Calculated properties

r²SCAN with HSE06 band edges run on Ba(AsF6)F (space group P-1), interstitial F, in the growth that favours it most finished: formation energy with the Fermi level at midgap = 1.14 eV
r²SCAN with HSE06 band edges run on orthorhombic ZnSiN2 (space group Pna21), Al on Si's site (remark: further charges may be stable) finished: charge-state transition level (0/-) referenced to the VBM = 0.68 eV, charge-state transition level (0/-) under the CBM = 4.17 eV
r²SCAN with HSE06 band edges run on orthorhombic Y2W3O12 (space group Pbcn), Mg on Y's site, in the growth that favours it most (remark: further charges may be stable) finished: formation energy at the VBM for charge state 0 = 2.65 eV, formation energy at the VBM for charge state -1 = 4.30 eV
HSE06 run on Be2GeSiP4 (space group I-4, #82), V_Be defect, crystallographic site 2c, frac. coords. [0, 0.5, 0.25] (remark: further charges may be stable) finished: charge-state transition level (2+/0) referenced to the VBM = 0.42 eV, charge-state transition level (2+/0) under the CBM = 1.16 eV, charge-state transition level (0/-) referenced to the VBM = 0.56 eV, charge-state transition level (0/-) under the CBM = 1.02 eV, charge-state transition level (-/2-) referenced to the VBM = 0.98 eV, charge-state transition level (-/2-) under the CBM = 0.60 eV
r²SCAN+rVV10 with HSE06 band edges run on Cu2CdGeTe2Se2 (space group Fmm2, #42), Pr_Cd defect (remark: 4f levels left out) finished: charge-state transition level (+/0) referenced to the VBM = 0.59 eV, charge-state transition level (+/0) under the CBM = 0.02 eV
r²SCAN+rVV10 with HSE06 band edges run on InP, O_P defect finished: zero-phonon line (ZPL) for hole capture at q = 0 = 0.99 eV, lattice reorganization energy λ (h⁺ capture, initial q = 0) = 0.18 eV, mean energy of the phonons coupled to hole capture by a centre of charge 0 = 25 meV, lower-bound estimate of the Huang–Rhys parameter S for hole trapping in charge state 0 = 7.2, classical NMP hole-capture barrier (initial charge state 0) = 0.90 eV, emission peak energy for radiative hole capture in charge state 0 = 0.81 eV
r2SCAN run on VCr2C (space group Cmcm, #63), dilute O_C defect (remark: with a chemical potential of -0.01 eV for the replaced atom) finished: heat of solution ΔH_sol from the pure element = -0.21 eV
r²SCAN+rVV10 run on C7H14ClN10O6Pr (space group P-1, #2) (remark: 4f levels left out) finished: depth of the monolayer conduction band minimum below the vacuum level = 2.03 eV, layer height h from lowest to highest nucleus = 9.14 Å, layer-to-layer distance in the crystal = 8.52 Å, min. interlayer contact length = 1.86 Å